Calculated properties

ferroelectric orthorhombic hafnium dioxide, vacancy on the O sublattice complexed with Hf-site Sc (VO–ScHf), lowest-energy structure taken separately for each charge by DFT-r2SCAN (remark: not checked against measurements) -> lowest principal elastic dipole moment at charge -1 and E_F = E_v (positive sign: defect expands the lattice) -4.1 eV, middle of the three eigenvalues of the elastic dipole P, charge state q = -1, Fermi level pinned at the VBM, P > 0 for expansion -3.1 eV, largest elastic dipole eigenvalue at charge -1, Fermi energy at the valence-band maximum (positive if the lattice expands) 1.5 eV
wurtzite GaN in P63mc, S on N's site next to interstitial F, in its lowest form at each charge by DFT-HSE06 (remark: not checked against measurements) -> minimum principal component of the elastic dipole tensor for q = 0 (positive = expansive) 23.2 eV, second-largest principal component of the elastic dipole tensor for charge state 0 (positive if the defect expands the lattice) 24.3 eV, largest principal value of the elastic dipole tensor in charge state 0 (positive for lattice expansion) 26.1 eV
4H-carborundum, Si-site Ti complexed with C-site S (TiSi–SC), lowest-energy structure taken separately for each charge by DFT-r2SCAN (remark: not checked against measurements) -> lowest principal elastic dipole moment at charge +1 and E_F = E_v (positive sign: defect expands the lattice) 7.6 eV, middle of the three eigenvalues of the elastic dipole P, charge state q = +1, Fermi level pinned at the VBM, P > 0 for expansion 26.7 eV, largest elastic dipole eigenvalue at charge +1, Fermi energy at the valence-band maximum (positive if the lattice expands) 28.5 eV
zinc-blende ZnS in F-43m, vacancy on the Zn sublattice complexed with Zn-site Al (VZn–AlZn), lowest-energy structure taken separately for each charge by DFT-HSE06 (remark: not checked against measurements) -> lowest principal elastic dipole moment at charge -1 and E_F = E_v (positive sign: defect expands the lattice) -4.3 eV, middle of the three eigenvalues of the elastic dipole P, charge state q = -1, Fermi level pinned at the VBM, P > 0 for expansion -4.1 eV, largest elastic dipole eigenvalue at charge -1, Fermi energy at the valence-band maximum (positive if the lattice expands) -3.5 eV
alpha-quartz germanium oxide in P3121, Ge-site Y complexed with Ge-site Al (YGe–AlGe), lowest-energy structure taken separately for each charge by HSEsol (remark: the pair may not be bound; not checked against measurements) -> lowest principal elastic dipole moment at charge -2 and E_F = E_v (positive sign: defect expands the lattice) 1.4 eV, middle of the three eigenvalues of the elastic dipole P, charge state q = -2, Fermi level pinned at the VBM, P > 0 for expansion 2.9 eV, largest elastic dipole eigenvalue at charge -2, Fermi energy at the valence-band maximum (positive if the lattice expands) 6.7 eV
aluminium nitride, vacancy on the N sublattice complexed with Al-site Hf (VN–HfAl), lowest-energy structure taken separately for each charge by DD-r2SCAN (remark: not checked against measurements) -> minimum principal component of the elastic dipole tensor for q = 0 (positive = expansive) 4.3 eV, second-largest principal component of the elastic dipole tensor for charge state 0 (positive if the defect expands the lattice) 7.8 eV, largest principal value of the elastic dipole tensor in charge state 0 (positive for lattice expansion) 12.7 eV
diamond cubic Si in Fd-3m, Ga on Si's site next to Se on Si's site, in its lowest form at each charge by DD-r2SCAN -> minimum principal component of the elastic dipole tensor for q = 0 (positive = expansive) 1.7 eV, second-largest principal component of the elastic dipole tensor for charge state 0 (positive if the defect expands the lattice) 5.6 eV, largest principal value of the elastic dipole tensor in charge state 0 (positive for lattice expansion) 5.6 eV
C in Fd-3m, Al on C's site next to Sn on C's site, in its lowest form at each charge by DD-r2SCAN (remark: the pair may not be bound) -> lowest principal elastic dipole moment at charge -1 and E_F = E_v (positive sign: defect expands the lattice) 54.1 eV, middle of the three eigenvalues of the elastic dipole P, charge state q = -1, Fermi level pinned at the VBM, P > 0 for expansion 75.5 eV, largest elastic dipole eigenvalue at charge -1, Fermi energy at the valence-band maximum (positive if the lattice expands) 88.2 eV
cubic scandium(III) oxide, interstitial H complexed with Sc-site Zr (H_i–Zr_Sc), lowest-energy structure taken separately for each charge by DD-r2SCAN (remark: the pair may not be bound; not checked against measurements) -> lowest principal elastic dipole moment at charge +2 and E_F = E_v (positive sign: defect expands the lattice) 3.5 eV, middle of the three eigenvalues of the elastic dipole P, charge state q = +2, Fermi level pinned at the VBM, P > 0 for expansion 5.9 eV, largest elastic dipole eigenvalue at charge +2, Fermi energy at the valence-band maximum (positive if the lattice expands) 8.2 eV
zirconium orthosilicate in I41/amd, O-site N complexed with O-site F (NO–FO), lowest-energy structure taken separately for each charge by DFT-HSE06 (remark: not checked against measurements) -> minimum principal component of the elastic dipole tensor for q = 0 (positive = expansive) 1.9 eV, second-largest principal component of the elastic dipole tensor for charge state 0 (positive if the defect expands the lattice) 3.0 eV, largest principal value of the elastic dipole tensor in charge state 0 (positive for lattice expansion) 9.2 eV
beta-gallia, Ga-site Zn complexed with Ga-site Fe (ZnGa–FeGa), lowest-energy structure taken separately for each charge by DFT-HSE06 (remark: the supercell may bias an open shell's anisotropy; not checked against measurements) -> lowest principal elastic dipole moment at charge -1 and E_F = E_v (positive sign: defect expands the lattice) 5.0 eV, middle of the three eigenvalues of the elastic dipole P, charge state q = -1, Fermi level pinned at the VBM, P > 0 for expansion 5.5 eV, largest elastic dipole eigenvalue at charge -1, Fermi energy at the valence-band maximum (positive if the lattice expands) 5.9 eV
corundum (aluminium oxide), Al-site Zn complexed with O-site N (ZnAl–NO), lowest-energy structure taken separately for each charge by DFT-HSE06 (remark: the supercell may bias an open shell's anisotropy; not checked against measurements) -> lowest principal elastic dipole moment at charge -1 and E_F = E_v (positive sign: defect expands the lattice) 5.2 eV, middle of the three eigenvalues of the elastic dipole P, charge state q = -1, Fermi level pinned at the VBM, P > 0 for expansion 16.5 eV, largest elastic dipole eigenvalue at charge -1, Fermi energy at the valence-band maximum (positive if the lattice expands) 17.0 eV
zinc-blende GaAs in F-43m, interstitial Ni, in its lowest form at each charge by DD-r2SCAN -> minimum principal component of the elastic dipole tensor for q = 0 (positive = expansive) 2.3 eV, second-largest principal component of the elastic dipole tensor for charge state 0 (positive if the defect expands the lattice) 2.3 eV, largest principal value of the elastic dipole tensor in charge state 0 (positive for lattice expansion) 5.3 eV